First-principles data

the aqueous equilibrium [Sc(C2O4)(H2O)5]⁺ ⇌ [Sc(C2O4)(OH)(H2O)4] + H⁺ (ligand, in any protonation state: oxalate) was studied in PBE0-D3(BJ)/SMD//B3LYP-D4 with no outer waters and a literature proton hydration energy (remark: the same calculation in ωB97M-V/SMD missed its lab check; the method's mean absolute error on like measurements is 4.1 log units), where its −log₁₀ Ka (T = 25 °C) equals 5.0.
Within r2SCAN-D4/SMD//B3LYP-D4 with no outer waters and a literature proton hydration energy, the reaction of [Y(H2PO4)(H2O)7]²⁺ with H2O in water to give [Y(HPO4)(H2O)8]⁺ and H⁺ (ligand, in any protonation state: phosphate) (remark: the same calculation in ωB97M-V/SMD missed its lab check; the method's mean absolute error on like measurements is 4.0 log units) is found to have a −log₁₀ Ka (T = 25 °C) of 4.7.
Within PBE0-D3(BJ)/SMD//B3LYP-D4 with no outer waters and a literature proton hydration energy, the acid dissociation [Zn(C3H4N2)2(H2O)4]²⁺ ⇌ [Zn(C3H4N2)2(OH)(H2O)2]⁺ + H2O + H⁺ in water (ligand, in any protonation state: pyrazole) (remark: the same calculation in ωB97M-V/SMD missed its lab check; the method's mean absolute error on like measurements is 4.1 log units) is found to have a −log₁₀ Ka (T = 25 °C) of 8.5.
Within ωB97M-V/SMD//B3LYP-D4 with no outer waters and a literature proton hydration energy, [As(C2H4NO2)(OH)2](aq) + H2O ⇌ [As(C2H4NO2)(OH)3]⁻(aq) + H⁺(aq) (ligand, in any protonation state: glycinate) (remark: this method missed its lab check; the method's mean absolute error on like measurements is 4.1 log units) is found to have a −log₁₀ Ka (T = 25 °C) of 7.6 and a standard Gibbs free energy of reaction at 25 °C of 43.1 kJ mol⁻¹.